Computed values

DFT (r2SCAN) predicts that the (110) surface of Sc3Co2Pd (P4/mmm, #123) (8.9 Å film) has a D(E) averaged from about 0.2 eV below to about 0.2 eV above EF of 0.557 states/eV per atom, a spin polarization near EF of 4.63 % and a largest single-site spin moment (m_max) of 1.438 μ_B.

DFT (r2SCAN) predicts that the neutral ruthenium vacancy in LaMnRuC2 (I-4m2, #119) (25-atom cell) (remark: doubtful: the average over energy may be far from the value at the Fermi level itself, and can even change the other way) has a D(E) averaged from about 0.4 eV below to about 0.4 eV above EF of 0.472 states/eV per atom.

optPBE-vdW predicts that a (11-20) film of La2Rh (about 8 Å thick) has a D(E) averaged from about 0.2 eV below to about 0.2 eV above EF of 1.214 states/eV per atom.

hybrid DFT (HSE06) predicts that Mg2BiPO6 (Cmcm, #63) has a unit-cell edge length a of 7.802 angstrom, a unit-cell parameter b of 11.98 angstrom, a lattice constant c of 5.274 angstrom, a density of 5.182 g/cm^3, a mean nearest-neighbour (NN) spacing of 1.784 angstrom and a mean nearest-neighbour (NN) distance of bismuth for a coordination number of 4 of 2.198 angstrom.

DFT (r2SCAN) predicts that V substituting for Ag in chalcopyrite AgInS2 (I-42d) (25% V) (remark: doubtful: the moment doesn't fit the electron count, so bands are partly filled on this k-mesh) has a calculated widest band gap in the vicinity of the Fermi level of 0.561 eV and a calculated HOMO-LUMO gap of 0.000 eV. Experimentally, undoped AgInS2 (tetragonal chalcopyrite, I-42d) has a band gap of 1.87 eV.

DFT (PBEsol) predicts that niobium on the titanium site in alpha-titanium(III) oxide (1 in 16) has a substitutional energy of 2.1 eV.

HSE06+D3(BJ) predicts that a 2D sheet of Hf2VSnS8 (P2/m, #10) (2 layers) has an EA of 6.0 eV.

B1WC predicts that CdIn2SeTe3 (P1, #1) has a calculated widest band gap in the vicinity of the Fermi level of 1.689 eV and a calculated HOMO-LUMO gap of 1.689 eV.

SevenNet-l3i5 (machine-learned potential) gives Fe6CoPt2Ni (P4mm) a C44 of 77.59 GPa, a ν (Hill average) of 0.371, an isotropic aggregate VP of 4.602 km s⁻¹, an aggregate shear-wave velocity VS of 2.085 km s⁻¹ and an elastic-constant Debye temperature TD of 300.5 K.

DFT (r2SCAN) gives Sc3Al3SiN5 (Cm) (close pair) (remark: doubtful: it includes the strain energy of another functional's geometry) an energy of the pair relative to the two isolated defects of -5.180 eV.

DFT (PBEsol) gives the (11-20) surface of V3Cr4 (R3m, #160) (6.1 Å film) a calculated band-gap energy of 0.0 eV.

rVV10 gives the neutral selenium vacancy (site 3 of 3) in TaWSSe3 (P-6m2, #187) (36-atom cell, from the pure elements) a formation enthalpy of 3.1 eV.